1. CuAu-ordered AlCuS₂, at 3 GPa: r²SCAN isotropic average of the lattice thermal conductivity tensor at room temperature 12.82 W/(m·K), in-plane (⊥ c) lattice thermal conductivity at room temperature 14.14 W/(m·K), c-axis κ_lat at room temperature 10.18 W/(m·K), average κ_L at room temperature (isotopically pure) 12.94 W/(m·K)
2. Al (Fm3̄m, No. 225), -1.2% uniaxial strain along [111]: PBEsol+D3 in-plane ρλ product 4.932 10⁻¹⁶ Ω m², ρ_0λ along c 5.186 10⁻¹⁶ Ω m², E(ε) − E(0) 0.879 meV per atom, uniaxial normal stress (compression negative) -1.671 GPa
3. Co₂GdIrPt₂ (Imma, No. 74): HSE06 (remark: doubtful: the cell isn't fully relaxed) formation energy -0.61 eV per atom
4. AlN (R3m), -1.6% uniaxial strain along [0001]: HSE06 calculated bandgap 5.07 eV [experiment: unstrained AlN (wurtzite, P63mc): band gap 6.2 eV (298 K)]